- a-InGaZnO4 obtained at a quenching rate of 270 K ps⁻¹, H atom (of a hydroxyl; nearest O at 0.971 and 2.07 Å; its O has Zn at 2.08 Å (which has 4 O), In at 2.22 Å (6 O), In at 2.25 Å (6 O)) at interstitial H (charge +1; as a hydroxyl; nearest metals In at 2.7 Å, Zn at 2.8 Å, In at 2.8 Å, In at 3.1 Å and In at 3.1 Å): LAK on r²SCAN geometries (remark: such values missed their lab check, which had only other elements; a learned potential made the glass; includes a lasting rearrangement of the glass) ²H NMR quadrupolar coupling parameter C_Q 0.279 MHz, electric-field-gradient (EFG) asymmetry η 0.01